compound & symmetry & system & functional & remark & quadrupole coupling eQVzz/h of ¹⁷O [MHz] & net spin on the atom (in its Voronoi cell) [electrons] \\
\hline
monoclinic HfO2 & P21/c & Rh on Hf's site, charge +2, spin 3/2, about C1 symmetry, nucleus: O with 3 Hf at 2.16 to 2.21 Å, 2.85 Å from the atom with the most spin & r2SCAN on HSE06 geometries & a lower, rearranged state exists & -10.4 & 0.668 \\
alpha-Al$_{2}$O$_{3}$ & - & $\mathrm{F_{O}}$-$\mathrm{Zn_{Al}}$ pair, charge -1, spin 1/2, about C1 symmetry, nucleus: O with 4 Al at 1.85 to 2.02 Å, 3.1 Å from the atom with the most spin & r2SCAN on HSE06 geometries & this charge is never the stable one & 2.50 & 0.071 \\